First-principles data

| Crystal | Space group | Method | Result |
|---|---|---|---|
| S₂O₃F₄ | P1, No. 1 | r²SCAN+D4 | mean atomic volume 13.7 Å³ per atom |
| Rh6Hg2B | P-3m1 | r2SCAN | computed energy band gap 0.00 eV |